Simulation summary

Task: estimate the rev-vdW-DF2 result for the band of the symmetric C-H stretch of CH3 bonded to C (3 modes per cell) at the reacting site after the step Si-H* + Hf(NEtMe)4 → Si-Hf(NEtMe)3* + HNEtMe on hydrogen-terminated silicon (100)-(2×1) with one hydrogen atom at each end of every dimer (1.2 nm² cell) (remark: the product may have lower forms).
Answer: avg. bond length (stretching bonds) 1.102 Å

Task: estimate the optB88-vdW//rev-vdW-DF2 result for the reaction SiCl3N(CH3)2* → SiCl2N(CH3)2* + Cl* on Si-terminated ZrSi2(021) (axes c < a < b) (remark: the same calculation in rev-vdW-DF2 missed its lab check).
Answer: barrier height from the adsorbed reactant to the transition state 0.50 eV and saddle-point energy with respect to the gaseous reactant -0.32 eV

Task: estimate the DFT (r2SCAN) result for an O atom (neighbours Zn at 1.96 Å (which has 4 O), In at 2.06 Å (5 O), In at 2.20 Å (6 O), In at 2.23 Å (4 O); 2.74 Å from the defect) at an O vacancy (charge +1; the missing O was bonded to 2 In and 2 Zn; nearest metals Zn at 2.0 Å, In at 2.0 Å, In at 2.4 Å, Zn at 2.8 Å and In at 3.4 Å) in amorphous oxide with a metal composition of In:Ga:Zn = 2:1:3 (remark: a learned potential made the glass; it may ionize in a larger cell; this form is never the stable one in HSE06).
Answer: Ns↑ − Ns↓ in the atom's PAW sphere 0.006 electrons and p component of the local spin magnetization in the PAW sphere 0.049 electrons

Q: What does r²SCAN+rVV10//rev-vdW-DF2 give for AlCpI2 adsorbed on Al/Ni-terminated NiAl(110) (remark: the same calculation in rev-vdW-DF2 missed its lab check on binding energies; some starts fell apart, so it may be short-lived)?
A: The harmonic Gibbs free energy of adsorption at 10 Pa and 200 °C is -0.64 eV, the harmonic Gibbs free energy of adsorption at 10 Pa and 300 °C is -0.37 eV and the harmonic Gibbs free energy of adsorption at 10 Pa and 400 °C is -0.11 eV.

Task: estimate the ωB97X-D3(BJ) result for gaseous Fe(CO)4(NH3)⁺ (doublet, cation of: amminetetracarbonyliron).
Answer: smallest iron–carbon internuclear separation (central atom to ligand) 1.853 Å, longest Fe(center)–C(ligand) distance 1.936 Å, Fe–N interatomic distance 2.071 Å, minimum bond angle θ(C–Fe–C) 89 deg, largest C–Fe–C bond angle 169 deg and smallest C–Fe–N bond angle 90 deg

Q: What does DFT (r2SCAN) give for O-site N in amorphous Ga-Zn mixed oxide ([Ga]:[Zn] = 5:1) (at an O site originally bonded to Ga at 1.83 Å, Ga at 1.86 Å, Ga at 1.93 Å, Fermi level at the conduction band minimum, against ½N2 and ½O2) (remark: a learned potential made the glass; not checked against measurements, and a related check on crystals missed; a single hole may be bound too weakly; one site in one model)?
A: The E_form, charge state 0 is 4.25 eV.

Task: estimate the r²SCAN ΔSCF result for a defect pair of fluorine on the oxygen site and phosphorus on the silicon site in sinoite (disilicon dinitride oxide) (charge 0, atom: Si with 1 F at 1.59 Å and 3 N at 1.71 Å, 1.6 Å from the defect) (remark: such values missed their lab check; the frozen core may make Si's shifts 10 to 20% too large).
Answer: Si 2p core-level binding energy shift from the defect-free crystal 0.17 eV, Si 2p initial-state CLS vs. defect-free bulk 0.07 eV and final-state term of the Si 2p CLS (referenced to the defect-free bulk) 0.10 eV

Task: estimate the optB88-vdW//rev-vdW-DF2 result for the reaction NO* → N* + O* on Ru(0001) (remark: the same calculation in rev-vdW-DF2 missed its lab check).
Answer: barrier height from the adsorbed reactant to the transition state 0.90 eV